Within MACE-MPA-0 (machine-learned potential), Y₂Se₃ in Ia3̄ is found to have a lowest optical phonon at the zone centre (negative if imaginary) of 48.01 cm⁻¹.